Hf4TlGaPbN2 in Pmn2_1 by r2SCAN meta-GGA => density 12.75 g/cm3, signed distance to the hull of all other phases (positive above) 119 meV/atom, E_coh per atom 5.69 eV atom⁻¹, Fermi-level density of states 0.35 per eV per atom
TaWPt2 in I-4m2 by r2SCAN meta-GGA => density 19.61 g/cm3, E_coh per atom 7.06 eV atom⁻¹, Fermi-level density of states 0.872 per eV per atom
TaMo7Ge16 in I4/mmm, (101) surface by r2SCAN meta-GGA => specific surface energy 1.64 J m-2
VRu3Ir2 in Cmcm by r2SCAN meta-GGA => shear modulus G 194 GPa, Young's modulus (Y) 488 GPa
FeCoSi2 in P21, (210) surface by r2SCAN meta-GGA => specific surface energy 2.20 J m-2
BeCN2 in Cmc2_1 by r²SCAN+rVV10 => net spin moment 0.00 μB per atom
Y2GaGe in Cmcm by r2SCAN meta-GGA => density 5.28 g/cm3, E_coh per atom 4.53 eV atom⁻¹, Fermi-level density of states 0.588 per eV per atom
(021)-oriented Gd3Ir surface in Pnma by r²SCAN+rVV10 => work function 3.23 eV
RuPdAl2 in Pmma by r2SCAN meta-GGA => density 7.97 g/cm3, signed distance to the hull of all other phases (positive above) 29 meV/atom, E_coh per atom 5.27 eV atom⁻¹, Fermi-level density of states 0.29 per eV per atom
CsGdO2 in P6_3/mmc by r²SCANh => theoretical band gap 4.04 eV
CuMnO3 in P-1 by r²SCAN+U => bulk elastic modulus 177 GPa
K2O2 in Cmce by the study of doping limits (r²SCAN, against HSE06's band edges) => EF − EV at the p-type doping limit -0.18 eV
Li2Cu2SiTe3Se in Pmn2_1 by r2SCAN meta-GGA => volume 23.2 Å³ per atom
(114)-oriented Tm3TaPt12 surface in P4/mmm by the study of adsorption in HSE06 (starting from r²SCAN's structures) => H adsorption energy (HSE06) -1.05 eV, S adsorption energy (HSE06) -2.21 eV, difference in adsorption energies (H minus S) at the HSE06 level 1.16 eV
Hf16Ni31HgAl16 in I-43m by r2SCAN meta-GGA => net spin moment 0.00 μB per atom
(10-17)-oriented AlSbSi2As8Te6 surface in R3 by r²SCAN+rVV10 => specific surface energy 0.44 J m-2